Task: estimate the HSE06 result for CaGeF6 (space group #148).
Answer: calculated direct band gap 9.03 eV and calculated energy gap including spin-orbit interaction 8.99 eV

Task: estimate the r2SCAN result for Ca3Ni6Zn2 (space group #229).
Answer: optical reflectivity R at 450 nm 58 %, optical reflectivity R at 550 nm 59 %, optical reflectivity R at 633 nm 56 % and optical reflectivity R at 650 nm 57 %

Q: What does r2SCAN give for Sr2BeGe2O7 (space group #113)?
A: The volume is 13.4 A^3/atom.

Task: estimate the r2SCAN+SOC result for Na6SrI8 (space group #225).
Answer: r²SCAN energy gap with spin-orbit interaction 4.20 eV

Task: estimate the r2SCAN result for V5Ge3B (space group #193).
Answer: occupation n_2p per B atom 2.5 and E_F-referenced center of mass of the occupied B 2p partial DOS -3.81 eV

Task: estimate the HSE06 result for Ag4MgPd3O8 (space group #12).
Answer: calculated band gap E_g 0.00 eV

Task: estimate the r2SCAN+SOC result for CdSb2O6 (space group #162).
Answer: valence-band spin splitting 0.00 meV, spin-splitting parameter α of the valence band 0.00 eV Å, CB spin splitting 0.00 meV and conduction-band spin-splitting constant α 0.00 eV Å

Q: What does r2SCAN give for YAgAl (space group #189) (remark: metallic, and in good metals electrons carry most of the heat)?
A: The electronic contribution to the thermal conductivity at 300 K (Wiedemann–Franz law) is 22 W/(m K), the Pugh's ratio B/G is 2.19, the compressional wave velocity is 4.80 km/s, the transverse speed of sound is 2.56 km/s, the v_m is 2.86 km/s, the Θ_D is 307 K and the glass limit of κ_lat is 0.72 W/(m K).